DFT results

Lu<sub>8</sub>InAl<sub>7</sub>O<sub>24</sub> (space group P-1) by PBE0 => ΔE<sub>f</sub> -3.3 eV per atom
Nd2As3Se (space group P21/m) by r2SCAN+rVV10 => ΔE<sub>f</sub> -1.4 eV per atom